A neutral N interstitial defect in Al<sub>4</sub>InAu<sub>3</sub>Ca<sub>2</sub> (P-4m2) (30-atom cell, from the pure elements) was studied in DFT-r2SCAN, where its defect formation energy equals -0.4 eV.